Calculations on I* on Ni/Si-terminated NiSi(111) with 2.6 PF3* per nm² (surface cell area 1.16 nm²) with rev-vdW-DF2 yield a minimum adsorbate–surface I–Si distance of 2.53 Å.